{"formula": "triclinic Sr₄MgV₃O₁₂", "sg": "P1", "xc": "PBE+U", "ΔEf [eV atom⁻¹]": -2.95}
{"formula": "Rh", "sg": "Fm-3m", "xc": "LDA (VWN)", "mean density of states in a window of roughly ±0.2 eV centred on EF [states/eV per atom]": 1.350, "mean Fermi velocity ⟨vF⟩ [10⁵ m/s]": 5.924}
{"formula": "monoclinic MgAlPO₅", "sg": "P2₁/c", "case": "+3.38% shear strain between [010] and [001]", "xc": "DFT (PBEsol)", "average nearest-neighbor distance [Å]": 1.651, "minimum first-shell distance around P [Å]": 1.538, "maximum distance from P to its first-shell neighbors [Å]": 1.549}
{"formula": "monoclinic GeSi₂N₄", "sg": "Pm", "xc": "DFT (PBEsol)", "electron band mass [mₑ]": 0.49}